When ordered Ba0.5Sr0.5Hf0.5Zr0.5O3 (F-43m, #216) is calculated with r2SCAN meta-GGA, the density ρ is 6.825 g/cm3, the mean NN distance is 2.244 Å, the cell length a is 8.315 Å, the average distance from Hf to its 6 nearest neighbors is 2.067 Å and the average distance from Zr to its 6 nearest neighbors is 2.091 Å.

We ran r²SCAN+D3(BJ) on ordered BiSbS1.5Te0.5Se (Pm, #6) and found that its density ρ is 6.298 g/cm3, its mean NN distance is 2.811 Å, its cell length a is 7.018 Å, its lattice constant b is 4.058 Å, its c is 19.49 Å and its ∠(a, c) of the conventional cell is 97.74 °.

We ran GGA-PBEsol on Co12IrFe (R-3, #148) and found that its density ρ is 10.53 g/cm3, its mean NN distance is 2.436 Å, its cell length a is 6.555 Å, its c is 12.15 Å, its average distance from Ir to its 12 nearest neighbors is 2.508 Å and its average distance from Fe to its 12 nearest neighbors is 2.476 Å.

When InAgCs2BrCl5 (I4mm, #107) is calculated with GGA-PBEsol, the density ρ is 4.312 g/cm3, the mean NN distance is 2.788 Å, the cell length a is 7.360 Å, the c is 10.60 Å, the average distance from Br to its 2 nearest neighbors is 2.715 Å and the average distance from Cl to its 2 nearest neighbors is 2.600 Å.

We ran GGA-PBEsol on AlTiBi2O6 (I4mm, #107) and found that its density ρ is 7.933 g/cm3, its mean NN distance is 1.945 Å, its cell length a is 5.277 Å, its c is 8.850 Å, its average distance from Al to its 5 nearest neighbors is 1.875 Å and its average distance from Ti to its 5 nearest neighbors is 1.945 Å.

We ran PBE+D3(BJ) on ordered BiNbTe1.5Se2.5 (Pm, #6) and found that its density ρ is 6.926 g/cm3, its mean NN distance is 2.675 Å, its cell length a is 7.186 Å, its lattice constant b is 3.729 Å, its c is 12.36 Å and its ∠(a, c) of the conventional cell is 91.04 °.

We ran GGA-PBE on HfTaMoNb2C5 (Imm2) and found that its density ρ is 10.31 g/cm3, its mean NN distance is 2.222 Å, its cell length a is 3.169 Å, its lattice constant b is 4.494 Å, its c is 15.86 Å and its average distance from Ta to its 6 nearest neighbors is 2.241 Å.

We ran GGA-PBEsol on PbGeSi4N8 (Pm, #6) and found that its density ρ is 5.035 g/cm3, its mean NN distance is 1.781 Å, its cell length a is 7.878 Å, its lattice constant b is 3.029 Å, its c is 7.977 Å and its ∠(a, c) of the conventional cell is 119.1 °.

When YTaO4 (P21) is calculated with GGA-PBE, the density ρ is 7.601 g/cm3, the mean NN distance is 2.042 Å, the cell length a is 5.199 Å, the lattice constant b is 5.219 Å, the c is 5.427 Å and the ∠(a, c) of the conventional cell is 97.88 °. In the lab, YTaO4 (phase not stated) shows a density of 7.5 g/cm³ (Nb-activated phosphor).

We ran GGA-PBEsol on Ca2Mg2CdO5 (Immm) and found that its density ρ is 4.513 g/cm3, its mean NN distance is 2.199 Å, its cell length a is 3.176 Å, its lattice constant b is 4.593 Å, its c is 16.20 Å and its average distance from Mg to its 6 nearest neighbors is 2.196 Å.

We ran r2SCAN meta-GGA on Fe3Mn3Sb2P (P-6, #174) and found that its density ρ is 7.647 g/cm3, its mean NN distance is 2.387 Å, its cell length a is 6.594 Å, its c is 3.499 Å, its average distance from P to its 9 nearest neighbors is 2.387 Å and its average distance from Sb to its 9 nearest neighbors is 2.682 Å.

We ran GGA-PBE on ordered PbSe0.75S0.25 (Pm-3m, #221) and found that its density ρ is 7.751 g/cm3, its mean NN distance is 3.086 Å, its cell length a is 6.173 Å, its average distance from S to its 6 nearest neighbors is 3.086 Å and its average distance from Se to its 6 nearest neighbors is 3.086 Å.

When ordered ZnTe0.5Se0.5 (P-4m2, #115) is calculated with GGA-PBE, the density ρ is 5.286 g/cm3, the mean NN distance is 2.552 Å, the average distance from Se to its 4 nearest neighbors is 2.522 Å and the average distance from Te to its 4 nearest neighbors is 2.645 Å.

When ordered Hf0.25Ti0.25Zr0.5O2 (P-42m, #111) is calculated with GGA-PBE, the density ρ is 6.744 g/cm3, the mean NN distance is 2.006 Å, the cell length a is 5.086 Å, the c is 5.111 Å, the average distance from Hf to its 4 nearest neighbors is 2.131 Å and the average distance from Ti to its 4 nearest neighbors is 1.871 Å.

When In8P3NAs4 (R3m, #160) is calculated with GGA-PBEsol, the density ρ is 5.438 g/cm3, the mean NN distance is 2.454 Å, the cell length a is 8.287 Å, the c is 20.41 Å, the average distance from P to its 4 nearest neighbors is 2.561 Å and the average distance from N to its 4 nearest neighbors is 2.277 Å.

We ran GGA-PBE on Pt4NiLa (Cmmm, #65) and found that its density ρ is 14.95 g/cm3, its mean NN distance is 2.698 Å, its cell length a is 5.519 Å, its lattice constant b is 9.020 Å, its c is 4.364 Å and its average distance from Ni to its 6 nearest neighbors is 2.618 Å.